Zn5S2SeTe2 [R3m], (11-20) surface, 8.1 Å film; N12 (remark: doubtful: it includes the strain energy of another functional's geometry); γ_surf 0.1 J/m2
monoclinic ZnHgBe2Se4 (0 1 0) [Cm], 3.9 Å thin film; CHGNet 0.3.0 (machine-learned potential); γ_surf 0.2 J/m2
rhombohedral Y3Se2 (10-11) [R-3c], 11.3 Å thin film; DFT (r2SCAN); γ_surf 0.8 J/m2
orthorhombic AlFe2LaO6 (1 0 0) [Imm2], 8.4 Å thin film; hybrid DFT (HSE06); γ_surf 1.1 J/m2